DFT results

* rhombohedral Li₂CuCoO₄ (R3̄m, #166): r2SCAN+U (remark: the magnetic order is undecided) largest atomic magnetic moment 1.02 Bohr magnetons, μ0M 0.35 T, lowest energy among non-FM spin configurations, referenced to FM 0.0 meV per magnetic atom
* orthorhombic SrCu₂O₃ (Pmmm, #47): DFT-r2SCAN largest atomic magnetic moment 0.54 Bohr magnetons, μ0M 0.00 T, absolute value of the spin polarization at EF 0.0 %, lowest energy among non-FM spin configurations, referenced to FM -50 meV per magnetic atom
* tetragonal BaSmCuFeO₅ (P4mm, #99): DFT-r2SCAN (remark: 4f moments left out) largest atomic magnetic moment 3.55 Bohr magnetons, μ0M 0.00 T, lowest energy among non-FM spin configurations, referenced to FM -144 meV per magnetic atom
* monoclinic LiUSiO₅ (Cc, #9): DFT-HSE06 largest atomic magnetic moment 0.87 Bohr magnetons, μ0M 0.00 T, lowest energy among non-FM spin configurations, referenced to FM -2 meV per magnetic atom
* monoclinic CuMnP₂S₆ (C2, #5): r2SCAN+rVV10 largest atomic magnetic moment 4.17 Bohr magnetons, μ0M 0.00 T, lowest energy among non-FM spin configurations, referenced to FM -12 meV per magnetic atom
* trigonal Li₂CrO₂F (P3̄m1, #164): r2SCAN+U largest atomic magnetic moment 2.41 Bohr magnetons, μ0M 0.00 T, lowest energy among non-FM spin configurations, referenced to FM -53 meV per magnetic atom
* tetragonal Rb₂CuF₆ (I4/mmm, #139): DFT-r2SCAN largest atomic magnetic moment 0.52 Bohr magnetons
* tetragonal Mn₂ON (P4/mmm, #123): DFT-r2SCAN largest atomic magnetic moment 3.92 Bohr magnetons, μ0M 0.00 T, absolute value of the spin polarization at EF 0.0 %, lowest energy among non-FM spin configurations, referenced to FM -98 meV per magnetic atom
* orthorhombic manganese diphosphide (Pnnm, #58): DFT-r2SCAN largest atomic magnetic moment 1.68 Bohr magnetons, μ0M 0.00 T, absolute value of the spin polarization at EF 0.0 %, lowest energy among non-FM spin configurations, referenced to FM -48 meV per magnetic atom
* Li3AuN6 (P3m1): DFT-r2SCAN (remark: the magnetic order is undecided) largest atomic magnetic moment 0.05 Bohr magnetons, μ0M 0.04 T, absolute value of the spin polarization at EF 8 %, lowest energy among non-FM spin configurations, referenced to FM 0.6 meV per magnetic atom
* orthorhombic K₂NbP₂ (Ibam, #72): r2SCAN+rVV10 (remark: the magnetic order is undecided) largest atomic magnetic moment 0.56 Bohr magnetons, μ0M 0.00 T, lowest energy among non-FM spin configurations, referenced to FM -1 meV per magnetic atom
* Ta2NiH2 (I-4): DFT-r2SCAN (remark: the magnetic order is undecided) largest atomic magnetic moment 0.34 Bohr magnetons, μ0M 0.12 T, absolute value of the spin polarization at EF 3 %, lowest energy among non-FM spin configurations, referenced to FM 0.0 meV per magnetic atom
* alpha-titanium monoxide (C2/m, #12): DFT-r2SCAN (remark: the magnetic order is undecided) largest atomic magnetic moment 0.23 Bohr magnetons, μ0M 0.00 T, absolute value of the spin polarization at EF 0.0 %, lowest energy among non-FM spin configurations, referenced to FM -3 meV per magnetic atom
* orthorhombic ThCo₂B₆ (Immm, #71): DFT-r2SCAN largest atomic magnetic moment 0.51 Bohr magnetons, μ0M 0.16 T, absolute value of the spin polarization at EF 3 %, lowest energy among non-FM spin configurations, referenced to FM 7 meV per magnetic atom
* tetragonal LiMnSb (P4/nmm, #129): DFT-r2SCAN largest atomic magnetic moment 4.03 Bohr magnetons, μ0M 0.00 T, lowest energy among non-FM spin configurations, referenced to FM -321 meV per magnetic atom
* tetragonal manganese iodide (I4̄2d, #122): r2SCAN+rVV10 largest atomic magnetic moment 4.38 Bohr magnetons, μ0M 0.00 T, lowest energy among non-FM spin configurations, referenced to FM -63.3 meV per magnetic atom [measured: MnI2 (hexagonal, P-3m1): ordered moment = 4.6 μB (for Mn, neutron diffraction)]
* orthorhombic La₂Lu₃Pd₂Ag₂ (Cmmm, #65): DFT-r2SCAN (remark: the magnetic order is undecided) largest atomic magnetic moment 0.07 Bohr magnetons, μ0M 0.02 T, absolute value of the spin polarization at EF 3 %, lowest energy among non-FM spin configurations, referenced to FM 1 meV per magnetic atom
* rhombohedral NiCoO₂ (R3̄m, #166): DFT-HSE06 largest atomic magnetic moment 2.60 Bohr magnetons, μ0M 0.31 T, lowest energy among non-FM spin configurations, referenced to FM -83 meV per magnetic atom
* tetragonal FeAuSe₂ (I4̄2d, #122): DFT-r2SCAN largest atomic magnetic moment 3.41 Bohr magnetons, μ0M 0.00 T
* monoclinic NaRuO₂ (C2/m, #12): DFT-r2SCAN largest atomic magnetic moment 0.65 Bohr magnetons, absolute value of the spin polarization at EF 100 %
* Ni3HgGaS2 (R-3m): DFT-r2SCAN (remark: the magnetic order is undecided) largest atomic magnetic moment 0.23 Bohr magnetons, μ0M 0.00 T, absolute value of the spin polarization at EF 0.0 %, lowest energy among non-FM spin configurations, referenced to FM -4 meV per magnetic atom
* orthorhombic Cr₂Ti₃CN₄ (Immm, #71): DFT-r2SCAN largest atomic magnetic moment 2.26 Bohr magnetons, μ0M 0.00 T, absolute value of the spin polarization at EF 0.0 %, lowest energy among non-FM spin configurations, referenced to FM -40 meV per magnetic atom
* cubic Ni₃PtBe₄ (Im3̄m, #229): DFT-r2SCAN (remark: the magnetic order is undecided) largest atomic magnetic moment 0.12 Bohr magnetons, μ0M 0.05 T, absolute value of the spin polarization at EF 6 %, lowest energy among non-FM spin configurations, referenced to FM 0.7 meV per magnetic atom
* cubic Ca₂CuH₆ (Fm3̄m, #225): DFT-r2SCAN (remark: the magnetic order is undecided) largest atomic magnetic moment 0.07 Bohr magnetons, μ0M 0.03 T, absolute value of the spin polarization at EF 12 %, lowest energy among non-FM spin configurations, referenced to FM 1 meV per magnetic atom